First-principles data

Crystal & Space group & Case & Method & Remark & Result \\
\hline
BiSnIn & No. 216 & - & HSE06 & - & theoretical band gap 0.0 eV \\
SnGe11 & C222 & neutral Ge vacancy (site 4 of 5), 24-atom cell, Sn-rich & HSE06 & doubtful: it includes the strain energy of another functional's geometry & defect formation energy 2.9 eV \\
Ru2Cr (100) & No. 62 & 7.7 Å film & r²SCAN & - & surface energy 3.1 J/m2 \\
NbRu6Al5 & Immm & (001) surface, 6.4 Å film & HSE06 & - & density of states within about 0.2 eV of the Fermi level 0.418 states/eV per atom \\